Computed values

Task: estimate the SCC-DFTB (tight binding) result for Si-XII.
Answer: aggregate compressional wave velocity VP 8.437 km s⁻¹, vt (polycrystal) 4.913 km s⁻¹ and elastic Debye temperature θD 617.3 K
In the lab, Si (Fd-3m) shows a longitudinal speed of sound of 8.95 km/s (298 K, isotropic average from elastic moduli), a transverse speed of sound of 5.34 km/s and a Debye temperature of 640 K (bulk value).

Task: estimate the DFT-PBE result for orthorhombic Pb₂SnTiO₆ (Pmm2) ([100], [010] shear strain component = +2.25%) (remark: doubtful).
Answer: hole effective mass (harmonic mean over directions) 0.681 m_e